First-principles data

VZn2Ga [P4/mmm, #123], neutral zinc antisite on the vanadium site (Zn(V)), 32-atom cell | DFT (PBEsol) | density of states within about 0.4 eV of the Fermi level 0.443 states/eV per atom